Q: What does rev-vdW-DF2 give for Ru(Me-amd)2 adsorbed on Ru(10-11) (Me-amd: N,N'-dimethylacetamidinate) (remark: this method missed its lab check)?
A: The formation energy ΔE_f with respect to solid ruthenium and gaseous CH4, NH3 and H2 is 5.11 eV.

Q: What does ωB97M-V/C-PCM//B3LYP-D4 give for the cleavage of the Ge–H bond in the SiGe cluster model GeH(SiH3)F-H by aqueous F⁻ (3 additional explicit water molecules, 1 M etchant, associative mechanism) (remark: this method missed its lab check; ωB97M-V's barriers for Ge and SiGe are far above those from measured etch rates)?
A: The ΔG‡(25 °C, largest rise from reactants or any earlier minimum) is 140.7 kJ mol⁻¹ and the log10 of the pseudo-first-order Eyring rate constant per bond in s⁻¹ at 25 °C and 1 mol/L etchant is -11.9.

Q: What does r²SCAN+rVV10 on rescaled rev-vdW-DF2 geometries give for S in place of one Si atom 4.5 Å below the Si-terminated CoSi2(111) surface (remark: the same calculation in rev-vdW-DF2 missed its lab check on pure metals; the thin clean slab is slightly more stable with its upper planes slid)?
A: The S-for-Si substitutional energy with μ(S) = E(H2S, gas) − E(H2, gas) and μ(Si) = E(solid Si) per atom is 0.98 eV and the energy of the impurity at this site relative to the same kind of site 6.1 Å deep (negative means more stable here) is 0.01 eV.

Q: What does r²SCAN give for the 12 O atoms (those within 4 Å of the defect) at an O vacancy (charge +2; the missing O was bonded to 1 In and 3 Zn; nearest metals In at 1.6 Å, Zn at 2.5 Å, Zn at 2.5 Å, Zn at 2.7 Å and Ga at 3.0 Å) in non-crystalline In–Ga–Zn oxide with [In]:[Ga]:[Zn] = 1:1:4 (remark: not checked against measurements; a learned potential made the glass; without the cell's charged background, about 0.2 eV higher per unit of positive charge)?
A: The mean initial-state ΔE_B(O 1s) relative to the same atoms with no defect is 0.18 eV.

Task: estimate the optB88-vdW//rev-vdW-DF2 result for Mo(OH) on Si-terminated Mo5Si3(110) (remark: the same calculation in rev-vdW-DF2 missed its lab check).
Answer: formation energy relative to Mo(s), H2O(g) and H2(g) -0.14 eV

Q: What does ωB97M-V//ωB97X-D3(BJ) give for the gas-phase dissociation SiH(OEt)2⁻ → SiH(OEt)⁻ + OEt (remark: not checked against measurements; a structure keeps a stray imaginary mode)?
A: The dissociation energy (T = 0 K) is 4.26 eV.

Q: What does r²SCAN-D4//ωB97X-D3(BJ) give for the gas-phase ion-pair formation e⁻ + PH(NHMe)2 → P(NHMe)2⁺ + H⁻ + e⁻ (remark: not checked against measurements)?
A: The minimum energy thermochemically required for the reaction at 0 K is 8.06 eV.

Q: What does PBEsol on HSE06 geometries give for Cr_Si in 4H-CSi (4H polytype, charge 0, spin 1, on the quasi-cubic site of Si, about C3v symmetry, nucleus: C with 4 Si at 1.89 to 1.90 Å, 3.11 Å from the atom with the most spin)?
A: The ¹³C isotropic hyperfine parameter a_iso is -0.47 MHz, the axial component b of the carbon-13 hyperfine tensor (A∥ = a + 2b) is 0.81 MHz and the site spin magnetisation (Voronoi-cell integration) is -0.005 electrons.

Q: What does optB88-vdW//rev-vdW-DF2 give for CH2C(O)CHCO adsorbed on Ni(111) (remark: the same calculation in rev-vdW-DF2 missed its lab check)?
A: The energy of formation from CH4(g), H2O(g) and H2(g) is 4.75 eV.

Q: What does r²SCAN give for heavily doped Si (Fd-3m) with Te substituting for 1.56% of the host atoms (7.7×10²⁰ cm⁻³) (neutral dopants in a periodic supercell, undoped r2SCAN lattice parameters, without SOC) (remark: not checked against measurements)?
A: The rms electron–defect scattering matrix element of the dopant multiplied by supercell volume Ω, for q = 0.58 Å⁻¹ at 0.04 eV from the conduction band edge is 21 eV Å³.

Task: estimate the r²SCAN with a full core hole result for an O atom (neighbours Ga at 1.92 Å (which has 4 O), Zn at 1.99 Å (4 O), Ga at 2.06 Å (3 O), In at 2.39 Å (6 O); 3.6 Å from the defect) at an O vacancy (charge 0; the missing O was bonded to 3 Ga; nearest metals Ga at 1.6 Å, Ga at 1.8 Å, Ga at 2.4 Å, Zn at 2.7 Å and Ga at 3.5 Å) in non-crystalline In–Ga–Zn oxide with [In]:[Ga]:[Zn] = 1:2:1 (smeared by 1 eV, energy axis anchored to the peak position measured for ZnO) (remark: not checked against measurements; a learned potential made the glass).
Answer: O K-edge absorption cross section at the 1st of 2 peaks 1.58 Mb and O K-edge XAS peak cross-section (peak 2 of 2) 0.93 Mb

Q: What does HSE06 ΔSCF on r²SCAN+rVV10 geometries give for an F atom (bonded to Si of the surface; F-surface Si 1.60 Å) of reacted F2 (split into 2 × F (on Si)) on Cl–Si(100)(2×1) with one Si–Cl bond per dimer atom (surface concentration Γ = 0.85 nm⁻²) (remark: not checked against measurements; other products may be lower)?
A: The F 1s BE shift (reference: F attached to F in F2 vapor) is -5.72 eV.